Calculated properties

We ran r2SCAN on Te-doped GaP (F-43m, 7.7×10²⁰ cm⁻³, 3.12% of P sites substituted) (neutral dopants in a periodic supercell, undoped r2SCAN lattice parameters, without SOC) (remark: not checked against measurements) and found that its rms electron–impurity matrix element times supercell volume at momentum transfer 1.15 Å⁻¹, 0.03 eV from the band edge is 98 eV Å³.
We ran r²SCAN on r²SCAN+rVV10 geometries on 2H-phase WS2 (P63/mmc) with 2.08% I-for-S substitution (dopant concentration 7.7×10²⁰ cm⁻³) (neutral dopants periodically arranged in the layered bulk, cell fixed to the undoped r2SCAN+rVV10 one, spin-orbit interaction omitted) (remark: not checked against measurements; its carriers are neither clearly free nor bound) and found that its rms electron–impurity matrix element times supercell volume at momentum transfer 0.66 Å⁻¹, 0.00 eV from the band edge is 63 eV Å³.
When Sc-doped ZnO (P63mc, 1.39% of Zn sites substituted, 5.9×10²⁰ cm⁻³) (neutral dopants in a periodic supercell, undoped r2SCAN lattice parameters, without SOC) is calculated with LAK on r²SCAN geometries (remark: not checked against measurements), the rms electron–impurity matrix element times supercell volume at momentum transfer 0.40 Å⁻¹, 0.54 eV from the band edge is 22 eV Å³.
We ran r2SCAN on Si_Ti-doped TiO2 anatase (I41/amd) at 1.56% Ti-site occupancy (4.6×10^20 cm^-3) (neutral dopants in a periodic supercell, undoped r2SCAN lattice parameters, without SOC) (remark: not checked against measurements) and found that its rms electron–impurity matrix element times supercell volume at momentum transfer 0.66 Å⁻¹, 0.12 eV from the band edge is 38 eV Å³.